- Ga5AlSb5As (P3m1), (11-20)-oriented surface: r2SCAN+rVV10 surface energy σ 0.62 J/m²
- LaY2N3 (P61), neutral N vacancy, N-rich: DFT-r2SCAN ΔEf 3.55 eV